Within DFT (r2SCAN), Ni3InSnS2 in R-3m is found to have an elastic stiffness constant C$_{11}$ of 132 GPa, an elastic stiffness constant C$_{12}$ of 59.2 GPa, an elastic stiffness constant C$_{13}$ of 57.1 GPa, an elastic stiffness constant C$_{33}$ of 173 GPa, an elastic stiffness constant C$_{44}$ of 48.1 GPa and an elastic stiffness constant C$_{14}$ of -9.5 GPa. tetragonal NbNi$_5$Zn$_2$ in I4/mmm was studied in DFT (r2SCAN), where its elastic stiffness constant C$_{11}$ equals 280 GPa, its elastic stiffness constant C$_{12}$ equals 148 GPa, its elastic stiffness constant C$_{13}$ equals 162 GPa, its elastic stiffness constant C$_{33}$ equals 255 GPa, its elastic stiffness constant C$_{44}$ equals 127 GPa and its elastic stiffness constant C$_{66}$ equals 118 GPa. Within r2SCAN+U, triclinic La$_4$FeGa$_3$O$_{12}$ in P-1 is found to have an elastic stiffness constant C$_{45}$ of -1.6 GPa, an elastic stiffness constant C$_{46}$ of -4.5 GPa and an elastic stiffness constant C$_{56}$ of -4.4 GPa. SrCaTi2O6 in Cmcm was studied in DFT (r2SCAN), where its elastic stiffness constant C$_{44}$ equals 117 GPa, its elastic stiffness constant C$_{55}$ equals 117 GPa and its elastic stiffness constant C$_{66}$ equals 112 GPa. LiCdBO3 in P-1 was studied in DFT (r2SCAN), where its elastic stiffness constant C$_{11}$ equals 153 GPa, its elastic stiffness constant C$_{12}$ equals 80.1 GPa, its elastic stiffness constant C$_{13}$ equals 65.6 GPa, its elastic stiffness constant C$_{22}$ equals 221 GPa, its elastic stiffness constant C$_{23}$ equals 45.6 GPa and its elastic stiffness constant C$_{33}$ equals 94.7 GPa. Within DFT (r2SCAN), MgCoNiIn in F-43m is found to have an elastic stiffness constant C$_{11}$ of 155 GPa, an elastic stiffness constant C$_{12}$ of 84.4 GPa and an elastic stiffness constant C$_{44}$ of 92.8 GPa. Within r2SCAN+rVV10, triclinic C$_{10}$H$_{13}$AgO$_2$S$_2$ in P-1 is found to have an elastic stiffness constant C$_{24}$ of -1.0 GPa, an elastic stiffness constant C$_{25}$ of 0.4 GPa, an elastic stiffness constant C$_{26}$ of 0.9 GPa, an elastic stiffness constant C$_{34}$ of 8.3 GPa, an elastic stiffness constant C$_{35}$ of -0.8 GPa and an elastic stiffness constant C$_{36}$ of -0.6 GPa. Within DFT (r2SCAN), monoclinic Ca$_8$Cr$_3$N$_8$ in C2/m is found to have an elastic stiffness constant C$_{11}$ of 132 GPa, an elastic stiffness constant C$_{12}$ of 47.6 GPa, an elastic stiffness constant C$_{13}$ of 45.8 GPa, an elastic stiffness constant C$_{22}$ of 164 GPa, an elastic stiffness constant C$_{23}$ of 56.5 GPa and an elastic stiffness constant C$_{33}$ of 143 GPa. monoclinic Pd$_2$Ag$_3$Au$_6$ in C2/m was studied in DFT (r2SCAN), where its elastic stiffness constant C$_{11}$ equals 199 GPa, its elastic stiffness constant C$_{12}$ equals 113 GPa, its elastic stiffness constant C$_{13}$ equals 116 GPa, its elastic stiffness constant C$_{22}$ equals 182 GPa, its elastic stiffness constant C$_{23}$ equals 133 GPa and its elastic stiffness constant C$_{33}$ equals 186 GPa. Within DFT (r2SCAN), triclinic KNd(SO$_4$)$_2$ in P-1 is found to have an elastic stiffness constant C$_{44}$ of 34.5 GPa, an elastic stiffness constant C$_{55}$ of 29.4 GPa, an elastic stiffness constant C$_{66}$ of 30.5 GPa, an elastic stiffness constant C$_{14}$ of -10.1 GPa, an elastic stiffness constant C$_{15}$ of 5.2 GPa and an elastic stiffness constant C$_{16}$ of -2.2 GPa. NiRu5 in Amm2 was studied in DFT (r2SCAN), where its elastic stiffness constant C$_{44}$ equals 172 GPa, its elastic stiffness constant C$_{55}$ equals 131 GPa and its elastic stiffness constant C$_{66}$ equals 143 GPa. rhombohedral Bi$_3$MnSe$_6$ in R3 was studied in r2SCAN+rVV10, where its elastic stiffness constant C$_{15}$ equals -3.6 GPa. Within DFT (r2SCAN), monoclinic AgSb$_2$O$_6$ in C2/m (remark: elastically unstable) is found to have an elastic stiffness constant C$_{46}$ of 27.9 GPa. Within DFT (r2SCAN), orthorhombic Ru$_2$GeAs in Pmc2$_1$ is found to have an elastic stiffness constant C$_{44}$ of 87.2 GPa, an elastic stiffness constant C$_{55}$ of 120 GPa and an elastic stiffness constant C$_{66}$ of 109 GPa. monoclinic MnCo$_2$Ni$_8$ in C2/m was studied in DFT (r2SCAN), where its elastic stiffness constant C$_{46}$ equals -6.8 GPa. Within DFT (r2SCAN), orthorhombic CoGeTe in Pbca is found to have an elastic stiffness constant C$_{11}$ of 266 GPa, an elastic stiffness constant C$_{12}$ of 48.4 GPa, an elastic stiffness constant C$_{13}$ of 41.0 GPa, an elastic stiffness constant C$_{22}$ of 244 GPa, an elastic stiffness constant C$_{23}$ of 53.0 GPa and an elastic stiffness constant C$_{33}$ of 211 GPa.